DFT results

crystal  space group  case  theory  remark  result
eldfellite (sodium iron(III) sulfate)  -  -  r2SCAN+U  -  sodium phonon band centre 145 cm⁻¹; iron phonon band centre 242 cm⁻¹; sulfur phonon band centre 682 cm⁻¹; oxygen phonon band centre 513 cm⁻¹
tetragonal CaNb2Ru3  No. 123  -  r2SCAN  -  maximum phonon energy 34 meV
hexagonal Cs6K3GaSb4  No. 194  calculated at 300 K  r2SCAN+rVV10  -  frequency below which phonons contribute 50% of κ_L 23 cm⁻¹; frequency below which phonons contribute 90% of κ_L 62 cm⁻¹
monoclinic Ba2Ni3O8  No. 12  p-type transport  r2SCAN+U with spin–orbit coupling  The undoped crystal's own electrons and holes change the coefficient by 10 μV/K or more up to 10¹⁸ per cm³ at 600 K and up to 10¹⁹ at 900 K, and the second set's often at heavier doping and lower temperature too. Those values hang on the gap, and on giving electrons and holes the same relaxation time. HSE06 gives these bands a gap of 2.23 eV  peak τ-scaled power factor σS²/τ at room temperature 11 ×10¹⁰ W/(m K² s); peak τ-scaled power factor σS²/τ at 600 K 15 ×10¹⁰ W/(m K² s); peak τ-scaled power factor σS²/τ at 900 K 16 ×10¹⁰ W/(m K² s)